Calculated properties

| compound | space group | system | method | remark | result |
|---|---|---|---|---|---|
| RuPt2Al4 | R-3m | - | GGA-PBEsol | - | lowest optical phonon at the zone centre (negative if imaginary) 92.93 cm⁻¹ |
| HfSnS3Se | P-1 | point defect As_S (site 1 of 3), 1 of 12 replaced | GGA-PBEsol | doubtful: it includes the strain energy of another functional's geometry | substitution energy 1.81 eV |
| Rh4PdAl5 | P4/mmm | (110) surface plane, t_film = 8.3 Å | GGA-PBEsol | - | work function 4.87 eV |
| Nb3Si2 | P4/mbm | - | r²SCAN | - | density of states within about 0.4 eV of the Fermi level 0.542 states/eV per atom |
| Hf2GaC | P6_3/mmc | (11-20) surface plane, t_film = 6.5 Å | HSE | - | work function 3.26 eV |
| L12 AuCu3 | Pm-3m | point defect Ag_Au, 1 of 8 replaced | r2SCAN+SOC | - | substitution energy 0.59 eV |
| Cs2MgBr4 | I4/mmm | (100) surface plane, t_film = 13.4 Å | HSE | - | surface energy 0.14 J/m² |
| Sc4AlN5 | I4/m | neutral N vacancy (next to 1 Al and 5 Sc), 30-atom cell | HSE | doubtful | net spin moment of the cell 0.248 μB; largest spin moment on one atom 0.020 μB |